{"formula": "KPd2Br4Cl", "sg": "Cc", "xc": "r2SCAN+rVV10", "computed bandgap energy [eV]": 1.0}
{"formula": "NiVN", "sg": "P3m1", "xc": "r2SCAN", "bulk modulus B0 [GPa]": 249}